Computed values

* Zn and Hf co-doped wurtzite AlN (25% and 25% of cation sites, respectively), fully relaxed, single Al24Zn12Hf12N48 SQS: r²SCAN+rVV10 open-circuit LA velocity along c, v_L^D 6.42 km/s
* Na-doped wurtzite ZnO with 4.17% cation substitution and compensating O vacancies on 2.08% of O sites, fully relaxed, single Zn46Na2O47 SQS: r²SCAN+rVV10 (remark: not checked against measurements) open-circuit LA velocity along c, v_L^D 6.21 km/s
* Be and Hf co-doped wurtzite AlN (12.5% and 12.5% of cation sites, respectively), fully relaxed, single Al36Be6Hf6N48 SQS: DFT (r2SCAN) open-circuit LA velocity along c, v_L^D 8.40 km/s
* wurtzite AlN with 8.33% In on the cation sublattice, fully relaxed, single Al44In4N48 SQS: DFT (r2SCAN) open-circuit LA velocity along c, v_L^D 10.29 km/s
* wurtzite GaN alloyed with Mg at 8.33% of the metal sites and O at 8.33% of the non-metal sites, fully relaxed, single Ga44Mg4N44O4 SQS: DFT (LDA) (remark: not checked against measurements) open-circuit LA velocity along c, v_L^D 7.98 km/s
* wurtzite Al0.67Sc0.33N with 16.7% La on the cation sublattice, (0001) film, -2% biaxial strain, one Al24Sc16La8N48 SQS: DFT (r2SCAN) (remark: not checked against measurements) open-circuit LA velocity along c, v_L^D 7.53 km/s
* wurtzite Al0.75Sc0.25N with 8.33% Ga on the cation sublattice, (0001) film, -3% biaxial strain, one Al32Sc12Ga4N48 SQS: DFT (r2SCAN) (remark: not checked against measurements) open-circuit LA velocity along c, v_L^D 9.73 km/s
* wurtzite GaN with Ca on 33.3% of the cation sites and Nb on 16.7% of the cation sites, stress-free, one quasi-random Ga24Ca16Nb8N48 cell: hybrid DFT (HSE06) (remark: not checked against measurements) open-circuit LA velocity along c, v_L^D 4.63 km/s
* wurtzite GaN with Mg on 16.7% of the cation sites and Hf on 16.7% of the cation sites, (0001) film at -2% biaxial strain, one quasi-random Ga32Mg8Hf8N48 cell: r²SCAN+rVV10 (remark: not checked against measurements) open-circuit LA velocity along c, v_L^D 6.88 km/s
* wz-AlN with Hf and compensating vacancies on 6.25% and 2.08% of the cation lattice sites, respectively, fully relaxed, single Al44Hf3N48 SQS: r²SCAN+rVV10 open-circuit LA velocity along c, v_L^D 9.62 km/s
* wurtzite Al0.75Sc0.25N with 2.08% La on the cation sublattice, fully relaxed, single Al35Sc12LaN48 SQS: r²SCAN+rVV10 open-circuit LA velocity along c, v_L^D 9.19 km/s
* wurtzite GaN with Gd on 33.3% of the cation sites, (0001) film at -1% biaxial strain, one quasi-random Ga32Gd16N48 cell: DFT (LDA) (remark: not checked against measurements) open-circuit LA velocity along c, v_L^D 5.89 km/s
* Ca and Nb co-doped wurtzite GaN (4.17% and 2.08% of cation sites, respectively), fully relaxed, single Ga45Ca2NbN48 SQS: DFT-PBEsol (remark: not checked against measurements) open-circuit LA velocity along c, v_L^D 7.61 km/s
* wurtzite ZnO, stress-free: r²SCAN+rVV10 (remark: not checked against measurements) open-circuit LA velocity along c, v_L^D 6.50 km/s
* Zn and Ti co-doped wurtzite Al0.67Sc0.33N (2.08% and 2.08% of cation sites, respectively), fully relaxed, single Al30Sc16TiZnN48 SQS: DFT (LDA) open-circuit LA velocity along c, v_L^D 8.35 km/s
* Y-doped wurtzite AlN with Y on 8.33% of cation sites, confined to alternate (0001) planes, fully relaxed Al44Y4N48 supercell: DFT-PBEsol open-circuit LA velocity along c, v_L^D 9.91 km/s
* wurtzite Al0.75Sc0.25N alloyed with Be at 8.33% of the metal sites and O at 8.33% of the non-metal sites, fully relaxed, single Al32Sc12Be4N44O4 SQS: DFT-PBEsol open-circuit LA velocity along c, v_L^D 8.90 km/s
* wurtzite Al0.75Sc0.25N with 4.17% La on the cation sublattice, fully relaxed, single Al34Sc12La2N48 SQS: hybrid DFT (HSE06) open-circuit LA velocity along c, v_L^D 8.94 km/s
* wurtzite Al0.67Sc0.33N with Mg on 4.17% of the cation sites and Ti on 4.17% of the cation sites, stress-free, one quasi-random Al28Sc16Ti2Mg2N48 cell: DFT-PBEsol open-circuit LA velocity along c, v_L^D 8.15 km/s
* Mg and Ti co-doped wurtzite GaN (16.7% and 16.7% of cation sites, respectively), (0001) film, -2% biaxial strain, one Ga32Mg8Ti8N48 SQS: DFT-PBEsol (remark: not checked against measurements) open-circuit LA velocity along c, v_L^D 7.83 km/s
* Li and P co-doped wurtzite AlN (8.33% and 8.33% of cation sites, respectively), fully relaxed, single Al40Li4P4N48 SQS: DFT (r2SCAN) open-circuit LA velocity along c, v_L^D 9.85 km/s
* wz-Al0.75Sc0.25N with Si and compensating vacancies on 6.25% and 2.08% of the cation lattice sites, respectively, (0001) film, +3% biaxial strain, one Al32Sc12Si3N48 SQS: DFT-PBEsol (remark: not checked against measurements) open-circuit LA velocity along c, v_L^D 8.21 km/s
* wurtzite Al0.83Sc0.17N with La on 12.5% of the cation sites, stress-free, one quasi-random Al34Sc8La6N48 cell: DFT (LDA) open-circuit LA velocity along c, v_L^D 8.00 km/s
* wz-AlN with Si and compensating vacancies on 12.5% and 4.17% of the cation lattice sites, respectively, fully relaxed, single Al40Si6N48 SQS: hybrid DFT (HSE06) open-circuit LA velocity along c, v_L^D 10.90 km/s
* wurtzite Al0.75Sc0.25N with La on 8.33% of the cation sites, (0001) film at -3% biaxial strain, one quasi-random Al32Sc12La4N48 cell: DFT (r2SCAN) (remark: not checked against measurements) open-circuit LA velocity along c, v_L^D 8.69 km/s
* wurtzite GaN with 16.7% Gd on the cation sublattice, (0001) film, +2% biaxial strain, one Ga40Gd8N48 SQS: DFT (LDA) (remark: not checked against measurements) open-circuit LA velocity along c, v_L^D 6.57 km/s
* Zn and Mo co-doped wurtzite GaN (12.5% and 4.17% of cation sites, respectively), fully relaxed, single Ga40Zn6Mo2N48 SQS: hybrid DFT (HSE06) (remark: not checked against measurements) open-circuit LA velocity along c, v_L^D 7.58 km/s
* Mg and Hf co-doped wurtzite Al0.67Sc0.33N (2.08% and 2.08% of cation sites, respectively), fully relaxed, single Al30Sc16HfMgN48 SQS: DFT-PBEsol open-circuit LA velocity along c, v_L^D 8.12 km/s
* Zn and Hf co-doped wurtzite GaN (8.33% and 8.33% of cation sites, respectively), (0001) film, -2% biaxial strain, one Ga40Zn4Hf4N48 SQS: DFT-PBEsol (remark: not checked against measurements) open-circuit LA velocity along c, v_L^D 7.36 km/s
* wurtzite Al0.83Sc0.17N with oxygen substituted on 6.25% of anion sites and a compensating cation-vacancy concentration of 2.08% of cation sites, fully relaxed, single Al39Sc8N45O3 SQS: DFT-PBEsol open-circuit LA velocity along c, v_L^D 9.33 km/s
* Sr and Sn co-doped wurtzite GaN (25% and 25% of cation sites, respectively), fully relaxed, single Ga24Sr12Sn12N48 SQS: hybrid DFT (HSE06) (remark: not checked against measurements) open-circuit LA velocity along c, v_L^D 5.98 km/s
* lanthanum-doped wurtzite AlN (16.7% of cation sites) with dopants filling consecutive basal planes in turn, fully relaxed Al40La8N48 supercell: DFT (LDA) open-circuit LA velocity along c, v_L^D 8.39 km/s